- melt-quenched amorphous silicon aluminum oxide (Al/(Si+Al) = 0.36): r2SCAN+rVV10 (remark: a learned potential made the glass) ion-clamped dielectric constant 2.29, static dielectric constant 4.97
- amorphous In78Ga13Hf9 oxide: r2SCAN+rVV10 (remark: a learned potential made the glass) ion-clamped dielectric constant 4.33, static dielectric constant 15.6
- melt-quenched amorphous yttrium zirconium hafnium oxide (Zr/(Y+Zr+Hf) = 0.43, Hf/(Y+Zr+Hf) = 0.14): r2SCAN+rVV10 (remark: a learned potential made the glass) ion-clamped dielectric constant 4.37, static dielectric constant 21.5
- melt-quenched amorphous indium tin silicon oxide (Sn/(In+Sn+Si) = 0.34, Si/(In+Sn+Si) = 0.26): r2SCAN+rVV10 (remark: a learned potential made the glass) ion-clamped dielectric constant 3.73, static dielectric constant 11.9